First-principles data

Task: estimate the r²SCAN result for an O atom (bonded to 1 In and 3 Zn; 3.53 Å from the defect) at an O vacancy holding one H (charge -1; as H on metal; the missing O was bonded to 3 In and 1 Zn; nearest metals Zn at 1.6 Å, In at 2.0 Å, In at 2.3 Å, In at 2.5 Å and Ga at 3.6 Å) in InGaZnO4 in the amorphous phase (remark: not checked against measurements; a learned potential made the glass; metals trap two of the electrons, and in HSE06 such forms are almost never as stable as charge +1; without the cell's charged background, about 0.2 eV higher per unit of positive charge; with the core hole its sign may differ).
Answer: initial-state O 1s binding-energy shift (relative to its element's mean in the defect-free film) -0.25 eV and initial-state O 1s binding-energy shift (relative to the same atom without the defect) -0.14 eV

Q: What does DD-PBE0 give for amorphous indium zinc oxide (2:1 In:Zn) with one O replaced by N (at an O site originally bonded to Zn at 1.87 Å, In at 2.04 Å, Zn at 2.05 Å, Fermi level at the conduction band minimum, against ½N2 and ½O2) (remark: a learned potential made the glass; not checked against measurements, and a related check on crystals missed; one site in one model)?
A: The formation energy (charge +1) is 5.02 eV and the formation energy (charge -1) is 4.12 eV.

Q: What does r2SCAN ΔSCF on r2SCAN+rVV10 geometries give for a C atom (bonded to 3 H and In; one of 3 alike) of intact adsorbed InMe3 on α-cristobalite SiO2(101) with 2.4 OSiMe3 and 2.4 OH per nm² (coverage 0.61 per nm²) (remark: its lab check passed, but had no case like this; one of several forms of this termination)?
A: The core-level C 1s binding energy (from the vacuum level of the adsorbate-free surface, calibrated to one measured line) is 287.91 eV.

Q: What does ωB97M-V/SMD//B3LYP-D4 give for the first transition state in the aqueous oxidation of the Si-H bond of Si(SiH3)2F-H (a cluster model of silicon) by H2O2 (3 further explicit waters, etchant at 1 mol/L, multistep oxidation; at this point: Si-O forms and H transfer)?
A: The Si-H Wiberg bond order (bond to the leaving group) is 0.91, the intrinsic atomic orbital charge on the central Si is 0.75 e, the intrinsic atomic orbital charge on the leaving H is -0.17 e and the Si-O Wiberg bond order (forming bond) is 0.36.

Q: What does GGA-PBEsol give for the bcc Mo(110) / 7.2 F atoms per nm² / hcp Ru(0001) junction (from bottom to top, interface supercell of 14:15 surface cells, strain no more than 1.4%, close-packed rows 11° off those of the crystal before) (remark: the same calculation in r2SCAN missed its lab check; an idealized interface; the parted faces rebuild)?
A: The work of separation (at the weakest cut) is 2.61 J/m².

Q: What does PBEsol ΔSCF on r2SCAN+rVV10 geometries give for an F atom (bonded to C, and to Mo of the surface; F-C 1.54 Å, F-surface Mo 2.28 Å) of intact adsorbed hexafluorobutadiene on bare Mo(110) (coverage 0.89 per nm²) (remark: not checked against measurements; at best metastable, as a reacted form is lower)?
A: The core-level F 1s binding-energy shift (relative to F bonded to C in gaseous C4F6, 1.35 Å from its heavy neighbour, after adding the adsorbate-free surface's work function) is -4.09 eV.

Task: estimate the r2SCAN ΔSCF on r2SCAN+rVV10 geometries result for a C atom (in C2H6Al; bonded to 3 H and Al; one of 2 alike) of reacted AlMe3 (split into C2H6AlF (with F from the slab, with no bond to the surface) and CH3 (on Si)) on β-Si3N4(0001) with 6.0 F and 6.0 NH per nm² (at a coverage of 0.67/nm²) (remark: its lab check passed, but had no case like this; other products may be lower).
Answer: core-level C 1s binding energy (from the vacuum level of the adsorbate-free surface, calibrated to one measured line) 289.30 eV

Q: What does ωB97M-V//r2SCAN+rVV10 give for the reaction MoO2Br2 → MoO2Br* + Br* on native oxide of tungsten, modeled as amorphous WO3 with 4.1 OH per nm² (1.46 nm² supercell) (remark: r2SCAN+rVV10 missed its lab check on barriers; a lower path may exist; a structure isn't fully relaxed; one patch of a glass that a learned potential made; the saddle may be that of another motion)?
A: The activation barrier (from the adsorbed state) is 0.44 eV and the transition-state energy (relative to the separated reactants) is -0.33 eV.

Task: estimate the LAK on r2SCAN geometries result for an O atom (bonded to 1 In, 1 Ga and 2 Zn; 2.73 Å from the defect) at interstitial H (charge -1; as H on metal; nearest metals Zn at 1.7 Å, In at 1.8 Å, In at 2.7 Å, Zn at 3.3 Å and In at 3.4 Å) in a-InGaZnO (In:Ga:Zn = 1:3:6) (remark: such values missed their lab check; a learned potential made the glass; usually not the lowest form at this charge).
Answer: quadrupole coupling C_Q of ¹⁷O -3.34 MHz

Task: estimate the RPBE//rev-vdW-DF2 result for the splitting of N2H4* into 2 NH2* on the ruthenium (0001) facet bearing an acetylacetonate (acac) adlayer of 1.9 ligands per nm² (1.59 nm² cell, acac: acetylacetonate).
Answer: activation barrier from the adsorbed reactant 0.62 eV and reverse activation barrier from the separately adsorbed products 1.19 eV

Q: What does rev-vdW-DF2 give for Al(dmap)I2 adsorbed on Al-terminated θ-CuAl2(001) (dmap: 1-dimethylamino-2-propoxide) (remark: some starts fell apart, so it may be short-lived)?
A: The Al-N bond length within the adsorbate is 2.10 Å, the longest C-N bond length within the adsorbate is 1.49 Å and the longest Al-I bond length within the adsorbate is 3.04 Å.

Task: estimate the B3LYP-D4/C-PCM with no outer waters result for aqueous [Fe(CN)(H2O)5]⁺ (octahedral, quintet, ligand bound by 1 C; ligand, in any protonation state: cyanide).
Answer: highest harmonic wavenumber 3834 cm-1

Q: What does rev-vdW-DF2//r2SCAN+rVV10 give for the reaction Si2H6 → SiH2(SiH3)* + H* (opening one of the surface's Si-Ge bonds) on dimerized (100) face of Si0.5Ge0.5 (2×1 reconstruction, every dimer atom singly Cl-terminated) (1.22 nm² supercell) (remark: not checked against measurements; one random arrangement of the alloy)?
A: The reaction energy (from the separated reactants to the adsorbed products, with the surface annealed) is 0.27 eV.

Q: What does r2SCAN+rVV10 give for tetragonal (P42/nmc) HfO2 with La on 12.5% of the cation sites, Ti on 6.25% of the cation sites and compensating vacancies on 3.12% of the O sites (stress-free, one quasi-random Hf26La4Ti2O62 cell) (remark: not checked against measurements; the tetragonal cell is distorted, and is tetragonal only on average)?
A: The mean optical permittivity is 4.77.

Task: estimate the HSE06 on r2SCAN geometries result for an O atom (bonded to 3 Ga; 2.97 Å from the defect) at interstitial H (charge -1; as a hydroxyl; nearest metals Ga at 2.3 Å, Ga at 2.5 Å, Ga at 2.6 Å, Ga at 2.9 Å and Ga at 3.2 Å) in Ga2O3 in the amorphous phase (remark: such values missed their lab check; a learned potential made the glass; metals trap two of the electrons, and in HSE06 such forms are almost never as stable as charge +1; includes a lasting rearrangement of the glass; the sign means little, as η is near 1).
Answer: quadrupole coupling C_Q of ¹⁷O -5.22 MHz

Task: estimate the r²SCAN result for an In atom (bonded to 6 O; 3.89 Å from the defect) at an O vacancy (charge +2; the missing O was bonded to 3 In; nearest metals In at 2.1 Å, In at 2.2 Å, In at 2.3 Å, In at 3.2 Å and In at 3.3 Å) in a-InGaZnO (In:Ga:Zn = 3:1:1) (remark: such values missed their lab check, which had only other elements; a learned potential made the glass; the sign means little, as η is near 1).
Answer: quadrupole coupling C_Q of ¹¹⁵In -180 MHz and field-gradient asymmetry η 0.97

Q: What does rev-vdW-DF2 give for CO-covered N/Ti-terminated TiN(100) (surface cell area 1.07 nm²) (remark: not checked against measurements; the surface itself rearranges; a forced packing, past saturation)?
A: The mean adsorption energy per adsorbate (negative if bound) (14.9 per nm²) is -0.26 eV.

Q: What does RPBE on rescaled rev-vdW-DF2 geometries give for Mo in place of one Rh atom 0.5 Å below the Si-terminated MnP-type RhSi(011) surface (axes b < a < c) (remark: the same calculation in rev-vdW-DF2 missed its lab check on pure metals)?
A: The substitution energy (Mo taken from solid Mo, Rh returned to solid Rh) is 2.22 eV and the segregation energy (from the like site 3.3 Å deep, negative if this site is favored) is 0.32 eV.

Q: What does HSE06 (relaxed in HSE06) give for one Cl atom replacing one O atom in amorphous In-Ga-Zn oxide (In:Ga:Zn atomic ratio 5:1:6) (on O site, pre-defect bond distances to Ga/In/In = 1.84/2.06/2.16 Å, EC − EF = 0, w.r.t. ½Cl2 and ½O2) (remark: a learned potential made the glass; not checked against measurements; one site in one model)?
A: The formation energy (charge +1) is 1.90 eV.

Q: What does r2SCAN+rVV10 give for the removal of one surface atom as AlCl3(g) on initially bare α-Al2O3(0001) slab carrying 5.1 adsorbed HCl per nm² (1.37 nm² surface cell) (remark: not checked against measurements; an upper bound)?
A: The removal energy (at the easiest site found, with any ligands taken from the surface) is 6.21 eV.

Task: estimate the r2SCAN+rVV10//rev-vdW-DF2 result for the (103) face of MoSi2 (No. 139) (axes: 3.2 × 3.2 × 7.9 Å) (remark: not checked against measurements).
Answer: surface energy 2.69 J/m²

Q: What does PBEsol ΔSCF on r2SCAN+rVV10 geometries give for a C atom (in C3H8HfN; bonded to 2 H, N and C) of the adsorbed product of the step O-H* + (O)2Hf(NEtMe)2* → (O)3Hf(NEtMe)* + HNEtMe (earlier: Hf(NEtMe)4 binds at O-H and loses NEtMe as HNEtMe, then the grafted group loses NEtMe as HNEtMe to another O-H) on hydroxylated monoclinic HfO2(-111), with 2.3 terminal OH and 2.3 bridging OH per nm² (coverage 0.76 per nm²) (remark: not checked against measurements; the product may have lower forms)?
A: The core-level C 1s binding-energy shift (relative to C bonded to 2 H, N and C in gaseous Hf(NEtMe)4) is -0.04 eV.

Task: estimate the a mean-field microkinetic model on r2SCAN+rVV10//rev-vdW-DF2 (worse than guessing on published processes) result for thermal ALD of NbSi2 on Si-terminated NbSi2(10-12) using NbCl5 and then SiH3N(CH3)2 (doses: 10 Pa for 2 s then 100 Pa for 10 s, with 5 s purges) (remark: this model missed its lab check; some by-products' volatility is assumed; saturation is unsure, as dense layers rebuild the surface; no growth of NbSi2, with solid Si3N4 favoured; that may be false, as this functional puts deposition too far uphill).
Answer: net Nb growth per cycle (200 °C) 0.00 atoms/nm² and net Si growth per cycle (200 °C) 0.00 atoms/nm²

Task: estimate the transition-state theory on RPBE with r2SCAN+rVV10's prefactor result for a single Pd adatom at a close-packed step of W(110) (remark: the same calculation in r2SCAN+rVV10 missed its lab check on barriers).
Answer: rate per path of hopping along the step's foot (25 °C) 3.5e+07 s⁻¹, rate per path of hopping along the step's foot (100 °C) 3.1e+08 s⁻¹, rate per path of hopping along the step's foot (250 °C) 3.8e+09 s⁻¹ and rate per path of hopping along the step's foot (400 °C) 1.5e+10 s⁻¹